Simulation summary

[r2SCAN shifted to the HSE06 gap] GdCu2ScO4 in P-3m1: onset of direct absorption at 1 per μm = 3.78 eV, theoretical onset above band gap = 0.09 eV, onset of direct absorption at 10 per μm = 3.82 eV, direct absorption at 589 nm = 0.00 per μm, efficiency of an ideal solar cell 0.5 μm thick by direct absorption = 0.3 %